Compound; Space group; Method; E_g (r2SCAN+SOC) [eV]
CeHCl5; C2/c; r²SCAN+SOC; 1.52
triclinic C16H20N6O8Zn; P-1, no. 2; r²SCAN+SOC; 2.28
orthorhombic Tl3TaSe2S2; Fmm2, no. 42; r²SCAN+SOC; 1.80
orthorhombic SrCaMgSbAs; Cmc2_1, no. 36; r²SCAN+SOC; 1.20
RbK2GeSe3; C2/m; r²SCAN+SOC; 2.33
CsTlSiS3; P-1; r²SCAN+SOC; 2.79
cubic LiYPtSn; F-43m, no. 216; r²SCAN+SOC; 0.85
triclinic MgSnP2O7; P-1, no. 2; r²SCAN+SOC; 3.79
monoclinic CaP7; P2_1/c, no. 14; r²SCAN+SOC; 1.19
rhombohedral CeNF; R-3m, no. 166; r²SCAN+SOC; 1.07
tetragonal Ga2TeSe4; I4/m, no. 87; r²SCAN+SOC; 1.76
monoclinic BaAs2F8; C2/m, no. 12; r²SCAN+SOC; 5.09